DFT results

formula, case, theory, remark, nearest Rh neighbour distance from the Cu solute [Å], net Bader charge of the Cu solute [e], copper solute atomic volume from Voronoi analysis [Å3]
Cu at the Σ5 (210)[001] symmetric tilt grain boundary in fcc Rh, "most stable site, one solute atom per 0.81 nm²", r2SCAN, -, 2.37, 0.19, 14.2
Cu impurity at the coincidence-matched Rh(111)/Ta(110) (bcc) heterointerface, "most stable solute site, one solute atom every 0.75 nm², 6:5 match of surface cells, rotated 19.5°, Ta strained -0.4% and -2.4% in-plane", r2SCAN, "an idealized interface, with no sites tried inside the Ta", 2.63, 0.22, 13.8